DFT results

When B₂S₂Te₉ in C2 is calculated with r²SCAN+D4, the calculated bandgap is 0.00 eV. When Sc4InN5 in I4/m is calculated with HSE06, the calculated bandgap is 1.99 eV. When BrCl₃I₂Pb₃ in R3 is calculated with rVV10, the atomic volume is 35.4 Å3/atom. We ran r2SCAN on Cs2Au2TiS4 in C222 and found that its ΔHf is -1.11 eV per atom.